Compound, Symmetry, Functional, Total magnetic moment per atom [μB/atom]
Lu7CdW4O24, P1, r²SCAN+U, 0.00
Tl2Nb4O11, C2, r²SCAN+rVV10, 0.00